HISS predicts that O-vacancy defect near the interface between Al$_2$O$_3$ and Al$_{0.25}$Ga$_{0.75}$N(0001) (2.7 Å into the amorphous Al2O3 from interface 1, the Ga face, (0001), of Al0.25Ga0.75N against Al2O3, total charge +2, reaction: H in the O vacancy + H on a nearby anion → the vacancy + H2) (remark: one path at one site in one model; not checked against measurements) has a forward barrier of 1.19 eV.
DFT-HSE06 gives regular O atom near the a-SiO$_2$/a-InGaZnO$_4$ interface (model 2) (4.2 Å into the amorphous InGaZnO4 from interface 1, total charge +1, reaction: O-H → H on another O, sought towards the channel's middle) (remark: one path at one site in one model; an end point may not be fully relaxed; the climb out of an intermediate well exceeds this barrier; more than one step, with one saddle converged; not checked against measurements) a forward barrier of 0.38 eV.
RPBE predicts that a near-interface O vacancy in HfO$_2$/SiO$_2$/strained Si$_{0.75}$Ge$_{0.25}$(001) (in-plane lattice constant of Si) (0.3 Å into the Si0.75Ge0.25 from interface 1, the upper (001) face of Si0.75Ge0.25 against SiO2, total charge 0, reaction: Si-Si + H2S → Si-SH + H-Si) (remark: one path at one site in one model; an end point may not be fully relaxed; more than one step, with one saddle converged; not checked against measurements) has a forward barrier of 1.64 eV.
DFT-r2SCAN predicts that a vacant N site close to the coherent, pseudomorphic Al$_{0.25}$Ga$_{0.75}$N/GaN(0001) interface (3.5 Å into the Al0.25Ga0.75N from interface 1, the Ga face, (0001), of GaN against Al0.25Ga0.75N, total charge +2, reaction: H in the N vacancy → the vacancy + H on a nearby anion) (remark: one path at one site in one model; not checked against measurements) has a forward barrier of 2.17 eV, a reverse barrier of 0.73 eV and a reaction energy (final less initial state) of 1.44 eV.
HSE06+D3(BJ) gives an O vacancy near the interface of amorphous Al$_2$O$_3$ on monolayer MoS$_2$ (6.2 Å into the amorphous Al2O3 from interface 1, total charge +1, reaction: H in the O vacancy → the vacancy + H on a nearby anion) (remark: one path at one site in one model; may include a change elsewhere in the stack; not checked against measurements) a forward barrier of 3.06 eV, a reverse barrier of 0.85 eV and a reaction energy (final less initial state) of 2.21 eV.
RPBE predicts that a near-interface Si dangling bond with two Si and one Ge back-bonds at SiO$_2$ on Si-strained Si$_{0.5}$Ge$_{0.5}$(001) (0.8 Å into the Si0.5Ge0.5 from interface 2, total charge 0, reaction: Si-H + H′2 → Si-H′ + HH′) (remark: one path at one site in one model; the same calculation in HSE06 missed its lab check) has a forward barrier of 2.25 eV, a reverse barrier of 1.87 eV and a reaction energy (final less initial state) of 0.38 eV.
r2SCAN+rVV10 predicts that a regular Hf-O bond near the interface of orthorhombic HfO2(100) on amorphous SiO2 (0.6 Å into the orthorhombic HfO2 from interface 1, total charge 0, reaction: Hf-O + HF → Hf-F + H-O) (remark: one path at one site in one model; not checked against measurements) has a forward barrier of 0.43 eV, a reverse barrier of 0.47 eV and a reaction energy (final less initial state) of -0.04 eV.
DFT-HSE06 gives a regular C-C bond near the interface of SiO2 on the polar faces of 4H-SiC (model 4) (1.1 Å into the 4H-SiC from interface 1, the Si face, (0001), of 4H-SiC against SiO2, total charge 0, reaction: C-C + H2S → C-SH + H-C) (remark: one path at one site in one model; an end point may not be fully relaxed; more than one step, with one saddle converged; not checked against measurements) a forward barrier of 3.13 eV.